{"compound": "CH3COOH(ads) on clean Nb(110)", "system": "adsorbed without dissociation, 0.81/nm²", "method": "vdW-DF2", "remark": "at best metastable, as a reacted form is lower in r2SCAN+rVV10", "shortest bond length between an C atom of the adsorbate and an Nb atom of the surface [angstrom]": 2.28}